| formula | space group | system | method | remark | ¹⁷O Fermi contact term [MHz] | ¹⁷O anisotropic hfi parameter (A∥ − a)/2 [MHz] | eQV_zz/h at the ¹⁷O nucleus [MHz] | Voronoi spin population of the atom [electrons] |
|---|---|---|---|---|---|---|---|---|
| hafnium dioxide | Pca21, orthorhombic | tantalum on the hafnium site, charge 0, spin 1/2, about C1 symmetry, nucleus: O with 1 Ta at 2.02 Å and 2 Hf at 2.13 to 2.15 Å, 2.02 Å from the atom with the most spin | DD-PBE0 on HSE06 geometries | the electron may be partly the host's own | 3.15 | -3.13 | 2.51 | 0.038 |